Computed values

mBEEF gives SrMgCoGa2 (P4/mmm) (spins ferromagnetic) a spin polarization near the Fermi level of 16.03 % and a largest on-site spin moment of 0.756 Bohr magnetons.

DFT-PBEsol gives Pd2Co3Pt2Ni (I-4m2) (+0.75% biaxial strain in the (100) plane) a spin polarization near the Fermi level of -65.38 %, a largest on-site spin moment of 1.919 Bohr magnetons, a strain energy per atom of 1.312 meV per atom and a mean biaxial stress (tension positive) of 2.142 GPa.

DFT-PBEsol predicts that FeCo3Al2 (P4/mmm) (-0.5% uniaxial strain along [001]) (remark: doubtful) has a spin polarization near the Fermi level of 21.41 %.

WC gives KReF₆ (Fm-3m, cubic) (uniaxially strained by +2% along [110]) a spin polarization near the Fermi level of 100 % and a largest on-site spin moment of 1.373 Bohr magnetons.

DFT-PBEsol predicts that HfTaFe₄ (P-3m1, trigonal) (remark: doubtful) has a spin polarization near the Fermi level of -10.50 % and a largest on-site spin moment of 1.348 Bohr magnetons.

PBEsol+U gives GaCoF6 (R-3) a spin polarization near the Fermi level of -100 % and a largest on-site spin moment of 3.300 Bohr magnetons.

DFT-PBEsol gives YFe₂Ge₂ (I4/mmm, tetragonal) ((001) plane strained biaxially by +1.5%) (remark: doubtful) a spin polarization near the Fermi level of -22.41 %.